DFT results

Task: estimate the HSE06 ΔSCF result for an As atom (bonded to 1 Al at 2.43 Å, 1 Ga at 2.44 Å and 1 In at 2.61 Å; 4.5 Å from the defect's centre; 1.0 Å into the In0.5Ga0.5As from the interface) at an As dangling bond (backed by one Al, one Ga and one In) (charge -1; 0.8 Å into the In0.5Ga0.5As from the interface) in a stack of Al2O3 on As-terminated In0.5Ga0.5As(001) (remark: atoms' shifts narrowly missed their lab check; one small model of the interface; the alloy is an ordered stand-in).
Answer: As 3d BE shift vs. the same atom without the defect -0.22 eV

Q: What does PBEsol ΔSCF on HSE06 geometries give for an As atom (bonded to 2 Al at 2.48 Å and 2 In at 2.62 Å; 2.2 Å into the In0.5Al0.5As from the interface) in a stack of pseudomorphic In0.5Al0.5As on In0.5Ga0.5As(001) (remark: atoms' shifts narrowly missed their lab check; one small model of the interface; the alloy is an ordered stand-in; includes this model's interface dipole)?
A: The As 3d BE shift (reference: mean peak position inside the In0.5Ga0.5As) is -0.05 eV, the As 3d XPS shift (initial-state part, referenced to the average peak position inside the In0.5Ga0.5As) is -0.17 eV and the total minus initial-state As 3d core-level shift (both relative to the mean line inside the In0.5Ga0.5As) is 0.12 eV.

Task: estimate the PBEsol ΔSCF on r²SCAN geometries result for the vacancy–Si complex (V_As–Si_As) in zinc-blende GaAs (space group #216) (charge +2, atom: As with 4 Ga at 2.39 to 2.50 Å, 4.0 Å from the defect) (remark: such values missed their lab check; one k-point can split like atoms by about 0.3 eV).
Answer: As 3d core-level shift relative to the perfect crystal 0.57 eV

Q: What does r²SCAN ΔSCF give for the Sb–As complex (Sb_Si–As_Si) in diamond cubic Si (charge 0, atom: As with 3 Si at 2.35 to 2.36 Å, part of the defect) (remark: such values missed their lab check; one k-point can split like atoms by about 0.3 eV)?
A: The As 3d core-level binding energy shift relative to substitutional As on the Si site in charge state +1 is -1.42 eV, the initial-state component of the As 3d XPS chemical shift, referenced to arsenic substituting for silicon in the +1 charge state is -1.20 eV and the final-state component of the As 3d CLS (vs. As_Si with q = +1) is -0.22 eV.

Q: What does PBEsol ΔSCF on r²SCAN geometries give for an interstitial H atom (H_i) in zinc-blende AlAs (charge -1, atom: As with 4 Al at 2.41 to 2.44 Å, 2.8 Å from the defect) (remark: such values missed their lab check)?
A: The As 3d core-level shift relative to the perfect crystal is -0.53 eV.

Task: estimate the r²SCAN ΔSCF result for As substituting for O (As_O) in quartz (SiO2) (space group #154) (charge +1, atom: As with 2 Si at 2.32 to 2.34 Å and 4 O at 2.64 to 2.96 Å, part of the defect) (remark: such values missed their lab check; the ground state's spin is unsure; less sure, as charge may have moved towards the hole).
Answer: As 3d core-level binding energy shift relative to substitutional As on the Si site in charge state +1 -3.70 eV and final-state component of the As 3d CLS (vs. As_Si with q = +1) -0.57 eV

Q: What does PBEsol ΔSCF on r²SCAN geometries give for the H–H complex (H_i–H_i) in zinc-blende BAs (charge 0, atom: As with 1 H at 1.50 Å and 3 B at 2.04 Å, 1.5 Å from the defect) (remark: such values missed their lab check)?
A: The As 3d core-level shift relative to the perfect crystal is 0.00 eV.

Q: What does PBEsol ΔSCF on r²SCAN geometries give for the Ga–As complex (Ga_Ge–As_Ge) in diamond-cubic Ge (at the measured lattice, charge 0, atom: As with 3 Ge at 2.48 Å and 1 Ga at 2.50 Å, part of the defect) (remark: such values missed their lab check; one k-point can split like atoms by about 0.3 eV; less sure, as charge may have moved towards the hole)?
A: The As 3d core-level binding energy shift relative to substitutional As on the Ge site in charge state +1 is -0.43 eV.